Relaxed structures from a DFT study of Hf on Mo's site beside O on S's site in free-standing monolayer 2H-MoS2

They can include metastable forms and reference structures, such as a clean host or a free molecule. Learned potentials proposed many of the starting structures, and made any amorphous part.

A slab (HfMo35OS71, charge +2), relaxed in rev-vdW-DF2:
108
Lattice="19.0201 0 0 -9.5101 16.4719 0 0 0 19" pbc="T T F"
S 0.01 1.941 7.81
S 3.163 1.83 8.008
S 6.344 1.845 8.039
S 9.516 1.839 8.043
S 12.671 1.837 8.036
S 15.845 1.848 8.005
S -1.616 4.622 7.975
S 1.61 4.646 7.964
S 4.773 4.583 8.024
S 7.928 4.579 8.045
S 11.09 4.585 8.043
S 14.252 4.582 8.025
S -3.181 7.342 8.017
S 3.178 7.339 8.02
S 6.346 7.328 8.04
S 9.513 7.321 8.048
S 12.671 7.321 8.039
S 0.002 7.36 7.995
S -4.746 10.057 8.037
S -1.587 10.076 8.025
S 1.584 10.082 8.025
S 4.753 10.06 8.038
S 7.923 10.06 8.047
S 11.089 10.066 8.05
S -6.307 12.773 8.042
S -3.153 12.809 8.035
S 0.005 12.815 8.032
S 3.151 12.805 8.033
S 6.306 12.782 8.046
S -7.839 15.512 8.042
S -4.692 15.54 8.026
S 7.847 15.506 8.035
S -1.57 15.558 8.037
S 1.571 15.563 8.035
S 4.711 15.551 8.034
S 9.519 12.819 8.058
Mo -1.539 2.783 9.499
Mo 1.529 2.822 9.486
Mo -0.006 5.514 9.541
Mo 6.362 0.013 9.605
Mo 9.507 0.005 9.612
Mo 12.66 0.006 9.606
Mo 15.809 0.003 9.588
Hf -0.001 0.11 9.613
Mo 4.723 2.746 9.591
Mo 7.93 2.748 9.613
Mo 14.276 2.749 9.594
Mo 11.099 2.759 9.613
Mo -3.174 5.51 9.579
Mo 3.179 5.499 9.579
Mo 6.34 5.502 9.608
Mo 9.506 5.492 9.618
Mo 12.682 5.492 9.609
Mo -1.581 8.24 9.586
Mo 4.749 8.232 9.607
Mo 7.927 8.233 9.618
Mo 11.097 8.238 9.618
Mo 14.263 8.231 9.605
Mo 1.584 8.25 9.586
Mo -6.326 10.958 9.615
Mo -3.162 10.982 9.606
Mo -0.004 10.982 9.6
Mo 3.165 10.978 9.606
Mo 6.331 10.964 9.615
Mo 9.503 10.986 9.621
Mo -7.87 13.69 9.616
Mo -4.733 13.717 9.608
Mo -1.571 13.725 9.608
Mo 1.579 13.732 9.608
Mo 4.723 13.717 9.608
Mo 7.877 13.698 9.614
Mo -6.262 16.448 9.59
O 0.017 1.943 10.554
S 3.079 1.842 11.109
S 15.925 1.862 11.125
S -1.564 4.568 11.11
S 1.556 4.582 11.111
S 0.002 7.317 11.145
S 6.322 1.846 11.17
S 9.516 1.837 11.184
S 12.691 1.838 11.174
S 4.742 4.577 11.162
S 7.918 4.577 11.184
S 11.099 4.584 11.186
S 14.283 4.579 11.163
S -3.159 7.322 11.165
S 3.156 7.317 11.162
S 6.333 7.323 11.184
S 9.514 7.32 11.19
S 12.683 7.317 11.184
S -4.736 10.052 11.182
S -1.581 10.057 11.17
S 1.578 10.065 11.171
S 4.743 10.055 11.182
S 7.918 10.06 11.19
S 11.095 10.065 11.187
S -6.299 12.776 11.184
S -3.152 12.807 11.181
S 0.004 12.807 11.178
S 3.149 12.804 11.183
S 6.3 12.787 11.181
S 9.518 12.824 11.177
S -7.833 15.537 11.169
S 7.841 15.529 11.169
S -4.703 15.551 11.177
S -1.575 15.557 11.181
S 1.576 15.562 11.183
S 4.723 15.563 11.167

A slab (HfMo35OS71, charge +1, net moment 1 μB), relaxed in rev-vdW-DF2:
108
Lattice="19.0201 0 0 -9.5101 16.4719 0 0 0 19" pbc="T T F"
S 0 1.945 7.808
S 3.168 1.84 8.009
S 6.347 1.84 8.041
S 9.51 1.838 8.048
S 12.673 1.84 8.041
S 15.852 1.84 8.009
S -1.613 4.633 7.971
S 1.613 4.634 7.971
S 4.77 4.581 8.029
S 7.929 4.581 8.048
S 11.091 4.581 8.048
S 14.25 4.581 8.029
S -3.179 7.34 8.022
S 3.179 7.34 8.022
S 6.348 7.325 8.044
S 12.672 7.325 8.045
S 0 7.359 7.999
S -4.748 10.058 8.041
S -1.586 10.078 8.03
S 1.586 10.078 8.03
S 4.748 10.058 8.041
S -3.151 12.807 8.038
S 0 12.814 8.037
S 3.151 12.807 8.038
S -7.84 15.51 8.035
S -4.7 15.544 8.032
S 4.701 15.544 8.033
S 7.84 15.51 8.035
S -1.571 15.56 8.041
S 1.571 15.56 8.041
S 9.51 7.32 8.053
S 7.925 10.063 8.053
S 11.095 10.064 8.053
S -6.309 12.78 8.051
S 6.309 12.78 8.052
S 9.51 12.815 8.06
Mo -1.537 2.803 9.494
Mo 1.536 2.804 9.494
Mo 0 5.512 9.542
Mo 6.361 0.009 9.609
Mo 9.51 0.005 9.616
Mo 12.659 0.009 9.609
Hf 0 0.105 9.603
Mo 4.734 2.748 9.594
Mo 14.286 2.747 9.594
Mo 7.924 2.752 9.617
Mo 11.096 2.752 9.617
Mo -3.174 5.504 9.581
Mo 3.174 5.504 9.581
Mo 6.339 5.496 9.611
Mo 9.51 5.492 9.621
Mo 12.681 5.496 9.611
Mo -4.752 8.232 9.609
Mo -1.583 8.243 9.589
Mo 1.583 8.243 9.589
Mo 4.752 8.232 9.609
Mo 7.926 8.236 9.621
Mo 11.094 8.236 9.621
Mo -6.325 10.961 9.618
Mo -3.163 10.98 9.61
Mo 0 10.982 9.604
Mo 3.163 10.98 9.61
Mo 6.326 10.961 9.618
Mo 9.51 10.985 9.623
Mo -7.883 13.699 9.615
Mo -4.726 13.718 9.611
Mo -1.575 13.727 9.612
Mo 1.575 13.727 9.612
Mo 4.726 13.718 9.611
Mo 7.883 13.699 9.615
Mo -6.281 16.459 9.588
Mo 6.282 16.459 9.589
O 0 1.935 10.548
S 3.084 1.852 11.117
S 15.936 1.853 11.118
S -1.561 4.574 11.113
S 1.56 4.575 11.113
S 0 7.313 11.145
S 6.324 1.842 11.174
S 9.51 1.836 11.186
S 12.696 1.841 11.175
S 4.739 4.576 11.163
S 7.919 4.58 11.187
S 11.101 4.58 11.187
S 14.281 4.576 11.163
S -3.157 7.318 11.166
S 3.157 7.318 11.165
S 6.335 7.32 11.185
S 9.51 7.32 11.192
S 12.685 7.32 11.185
S -4.739 10.052 11.185
S -1.58 10.06 11.172
S 1.58 10.06 11.172
S 4.739 10.053 11.185
S 7.921 10.064 11.19
S 11.099 10.064 11.19
S -6.304 12.785 11.18
S -3.151 12.805 11.185
S 0 12.806 11.182
S 3.15 12.805 11.185
S 6.304 12.785 11.18
S 9.51 12.821 11.179
S -7.837 15.538 11.166
S 7.837 15.538 11.166
S -4.715 15.557 11.174
S -1.577 15.56 11.184
S 1.577 15.56 11.184
S 4.715 15.557 11.174

A slab (HfMo35OS71), relaxed in rev-vdW-DF2:
108
Lattice="19.0201 0 0 -9.5101 16.4719 0 0 0 19" pbc="T T F"
S 0 1.944 7.809
S 3.174 1.839 8.011
S 6.345 1.838 8.044
S 12.676 1.839 8.045
S 15.847 1.839 8.012
S -1.61 4.624 7.984
S 1.611 4.626 7.983
S 4.767 4.584 8.032
S 14.253 4.584 8.033
S -3.178 7.336 8.028
S 3.178 7.338 8.027
S 6.345 7.324 8.049
S 12.675 7.324 8.049
S 0 7.357 8.005
S -4.747 10.059 8.044
S -1.584 10.076 8.034
S 1.584 10.076 8.034
S 4.747 10.059 8.045
S -6.304 12.779 8.049
S -3.151 12.805 8.04
S 0 12.813 8.04
S 3.151 12.805 8.041
S -7.838 15.506 8.033
S -4.701 15.546 8.035
S 4.701 15.546 8.036
S 7.838 15.506 8.033
S -1.569 15.558 8.042
S 1.569 15.558 8.042
S 9.511 1.839 8.051
S 7.929 4.581 8.051
S 11.091 4.58 8.051
S 9.51 7.323 8.055
S 7.927 10.065 8.055
S 11.094 10.065 8.055
S 6.303 12.779 8.05
S 9.51 12.822 8.063
Mo -1.535 2.784 9.5
Mo 1.535 2.785 9.5
Mo 0 5.514 9.549
Mo 6.364 0.004 9.609
Mo 9.51 0.004 9.616
Mo 12.656 0.004 9.61
Hf 0 0.103 9.594
Mo 4.737 2.752 9.596
Mo 7.923 2.752 9.618
Mo 11.098 2.752 9.618
Mo 14.284 2.752 9.597
Mo -3.173 5.503 9.587
Mo 3.173 5.505 9.586
Mo 6.339 5.494 9.614
Mo 9.51 5.494 9.622
Mo 12.68 5.494 9.614
Mo -4.75 8.234 9.612
Mo -1.583 8.242 9.594
Mo 1.583 8.242 9.594
Mo 4.751 8.234 9.612
Mo 7.925 8.236 9.622
Mo 11.096 8.237 9.622
Mo -6.325 10.962 9.619
Mo -3.162 10.978 9.612
Mo 0 10.982 9.607
Mo 3.161 10.978 9.612
Mo 6.326 10.962 9.62
Mo 9.51 10.989 9.623
Mo -7.874 13.698 9.614
Mo -4.726 13.718 9.611
Mo -1.577 13.727 9.613
Mo 1.576 13.727 9.613
Mo 4.726 13.718 9.612
Mo 7.873 13.699 9.614
Mo -6.285 16.467 9.587
Mo 6.285 16.467 9.588
O 0 1.933 10.553
S 3.092 1.849 11.121
S 15.928 1.849 11.123
S -1.56 4.565 11.114
S 1.56 4.566 11.114
S 6.323 1.839 11.174
S 9.51 1.837 11.185
S 12.697 1.839 11.174
S 4.738 4.578 11.167
S 7.92 4.579 11.187
S 11.1 4.579 11.187
S 14.281 4.578 11.167
S -3.158 7.317 11.169
S 0 7.315 11.151
S 3.158 7.318 11.17
S 6.334 7.319 11.185
S 9.51 7.322 11.191
S 12.686 7.32 11.185
S -4.739 10.055 11.186
S -1.579 10.059 11.175
S 1.578 10.059 11.175
S 4.739 10.055 11.186
S 7.923 10.066 11.189
S 11.098 10.066 11.189
S -6.301 12.786 11.181
S -3.152 12.805 11.184
S 0 12.807 11.182
S 3.151 12.805 11.185
S 6.301 12.785 11.182
S 9.51 12.83 11.174
S -7.839 15.537 11.161
S 7.84 15.537 11.161
S -4.717 15.56 11.171
S -1.575 15.558 11.185
S 1.575 15.558 11.185
S 4.716 15.56 11.171

A slab (HfMo35OS71, charge -1, net moment 1 μB), relaxed in rev-vdW-DF2:
108
Lattice="19.0201 0 0 -9.5101 16.4719 0 0 0 19" pbc="T T F"
S 0 1.932 7.804
S 3.172 1.84 8.008
S 6.343 1.836 8.046
S 12.678 1.836 8.048
S 15.847 1.84 8.008
S -1.607 4.617 7.982
S 1.606 4.618 7.982
S 4.764 4.584 8.036
S 14.255 4.584 8.037
S -3.175 7.335 8.034
S 3.176 7.336 8.033
S 0 7.353 8.012
S -1.584 10.076 8.041
S 1.584 10.075 8.041
S -6.311 12.784 8.047
S -3.155 12.806 8.046
S 0 12.813 8.047
S 3.155 12.806 8.047
S 6.311 12.785 8.049
S -7.848 15.504 8.007
S -4.713 15.546 8.031
S 4.713 15.546 8.034
S 7.848 15.505 8.007
S -1.573 15.556 8.047
S 1.573 15.556 8.047
S 9.511 1.836 8.057
S 7.928 4.58 8.057
S 11.092 4.58 8.058
S 6.343 7.325 8.056
S 9.51 7.323 8.063
S 12.677 7.325 8.056
S -4.747 10.061 8.051
S 4.748 10.062 8.051
S 7.925 10.066 8.061
S 11.095 10.066 8.061
S 9.51 12.816 8.061
Mo -1.534 2.775 9.499
Mo 1.533 2.776 9.499
Mo 3.212 -0.002 9.58
Mo 6.356 0 9.61
Mo 9.51 0.001 9.62
Mo 12.664 0 9.612
Mo 15.808 -0.001 9.582
Hf 0 0.097 9.57
Mo 7.921 2.749 9.621
Mo 11.099 2.749 9.622
Mo 4.737 2.752 9.596
Mo 14.283 2.753 9.597
Mo -3.167 5.5 9.591
Mo -0.001 5.508 9.553
Mo 3.166 5.501 9.59
Mo 6.336 5.493 9.618
Mo 9.51 5.492 9.628
Mo 12.683 5.493 9.619
Mo -4.748 8.235 9.618
Mo -1.583 8.241 9.6
Mo 1.583 8.241 9.6
Mo 4.748 8.235 9.618
Mo 7.923 8.237 9.629
Mo 11.097 8.237 9.629
Mo -6.325 10.969 9.623
Mo -3.162 10.979 9.617
Mo 0 10.982 9.613
Mo 3.162 10.979 9.618
Mo 6.325 10.969 9.624
Mo 9.51 10.986 9.626
Mo -7.885 13.7 9.611
Mo -4.733 13.72 9.612
Mo -1.578 13.726 9.617
Mo 1.578 13.726 9.618
Mo 4.733 13.72 9.614
Mo 7.885 13.701 9.611
O -0.002 1.927 10.568
S 3.088 1.847 11.118
S 15.931 1.847 11.121
S -1.556 4.554 11.122
S 1.556 4.554 11.121
S 6.317 1.835 11.175
S 9.51 1.834 11.188
S 12.703 1.836 11.176
S 4.734 4.574 11.168
S 7.918 4.576 11.19
S 11.101 4.576 11.191
S 14.285 4.574 11.17
S -3.155 7.313 11.174
S 0 7.308 11.154
S 3.156 7.313 11.174
S 6.331 7.319 11.19
S 9.51 7.322 11.196
S 12.688 7.32 11.19
S -4.741 10.059 11.19
S -1.579 10.059 11.18
S 1.579 10.059 11.18
S 4.741 10.058 11.19
S 7.922 10.07 11.193
S 11.099 10.07 11.193
S -6.312 12.798 11.185
S -3.159 12.809 11.187
S 0 12.808 11.187
S 3.158 12.809 11.187
S 6.313 12.798 11.186
S 9.51 12.831 11.174
S -7.86 15.548 11.17
S 7.861 15.547 11.171
S -4.736 15.564 11.17
S -1.581 15.558 11.186
S 1.58 15.558 11.187
S 4.736 15.564 11.171

A slab (HfMo35OS71, charge -2), relaxed in rev-vdW-DF2:
108
Lattice="19.0201 0 0 -9.5101 16.4719 0 0 0 19" pbc="T T F"
S 0 1.917 7.805
S 3.168 1.841 8.009
S 6.339 1.833 8.047
S 12.681 1.832 8.047
S 15.852 1.841 8.009
S -1.601 4.608 7.988
S 1.601 4.609 7.987
S 4.759 4.584 8.04
S 14.261 4.583 8.04
S -3.172 7.332 8.039
S 0 7.348 8.02
S 3.172 7.332 8.039
S -1.583 10.074 8.045
S 1.583 10.074 8.044
S -6.322 12.792 8.044
S -3.16 12.806 8.048
S 0 12.811 8.048
S 3.16 12.806 8.048
S 6.322 12.792 8.044
S -7.861 15.507 7.98
S -4.726 15.546 8.028
S 4.726 15.546 8.028
S 7.861 15.507 7.98
S -1.577 15.553 8.047
S 1.577 15.553 8.047
S 9.51 1.832 8.057
S 7.926 4.578 8.06
S 11.095 4.578 8.06
S 6.34 7.325 8.059
S 9.51 7.323 8.065
S 12.68 7.325 8.059
S -4.748 10.063 8.053
S 4.748 10.064 8.053
S 7.922 10.066 8.062
S 11.098 10.066 8.062
S 9.51 12.808 8.056
Mo -1.529 2.766 9.505
Mo 1.529 2.766 9.505
Mo 3.201 0 9.575
Mo 15.82 0.001 9.576
Hf 0 0.083 9.551
Mo 7.92 2.745 9.621
Mo 11.101 2.745 9.621
Mo 4.736 2.751 9.597
Mo 14.284 2.751 9.597
Mo -3.161 5.497 9.596
Mo 0 5.503 9.562
Mo 3.161 5.498 9.595
Mo 6.334 5.492 9.62
Mo 9.51 5.491 9.629
Mo 12.686 5.492 9.62
Mo -4.746 8.236 9.621
Mo -1.582 8.24 9.605
Mo 1.582 8.24 9.605
Mo 4.746 8.236 9.621
Mo 7.921 8.237 9.629
Mo 11.099 8.237 9.629
Mo -6.324 10.976 9.623
Mo -3.162 10.98 9.619
Mo 0 10.982 9.616
Mo 3.162 10.98 9.619
Mo 6.324 10.976 9.623
Mo 9.51 10.983 9.625
Mo -7.901 13.702 9.606
Mo -4.741 13.722 9.611
Mo -1.58 13.724 9.618
Mo 1.58 13.724 9.618
Mo 4.741 13.722 9.611
Mo 7.901 13.702 9.606
Mo -3.162 16.467 9.609
Mo 0 16.47 9.619
Mo 3.162 16.467 9.609
O 0 1.921 10.589
S 3.087 1.841 11.118
S 15.933 1.841 11.118
S -1.553 4.545 11.132
S 1.553 4.544 11.132
S 6.314 1.83 11.174
S 9.51 1.829 11.186
S 12.706 1.83 11.174
S 4.732 4.57 11.171
S 7.917 4.573 11.19
S 11.103 4.573 11.19
S 14.288 4.57 11.171
S -3.154 7.312 11.177
S 0 7.306 11.159
S 3.154 7.312 11.177
S 6.33 7.319 11.191
S 9.51 7.322 11.195
S 12.69 7.319 11.191
S -4.742 10.063 11.191
S -1.579 10.061 11.183
S 1.579 10.061 11.183
S 4.742 10.063 11.191
S 7.92 10.073 11.192
S 11.1 10.073 11.192
S -6.326 12.81 11.185
S -3.165 12.811 11.185
S 0 12.809 11.186
S 3.165 12.811 11.185
S 6.326 12.81 11.185
S 9.51 12.829 11.172
S -7.883 15.559 11.184
S -4.754 15.564 11.168
S -1.586 15.556 11.184
S 1.586 15.556 11.184
S 4.754 15.564 11.168
S 7.883 15.559 11.184
